First-principles data

At the transition-state theory on optB88-vdW//r2SCAN+rVV10 level, the reaction O-H* + Si(OH)(OtBu)3 → O-Si(OH)(OtBu)2* + tBuOH (Si(OH)(OtBu)3 = tris(tert-butoxy)(hydroxy)silane) on methylated amorphous SiO2 (a model of SiOCH), with 2.8 Si-CH3 and 1.4 OH per nm² (1.45 nm² cell, gas at 10 Pa) (remark: r2SCAN+rVV10 missed its lab check on sticking probabilities; one patch of a glass that a learned potential made; the slab may have a lower form) shows an activation energy for reaction out of the adsorbed state from the Arrhenius equation at 250 °C of 1.08 eV, a log10 of the forward rate constant from the adsorbed state (s⁻¹) at 250 °C of 1.4, a log10(k_−1/s⁻¹) for the reverse step at 250 °C of 1.1 and a log10 of the reactive sticking probability at 250 °C of -6.4.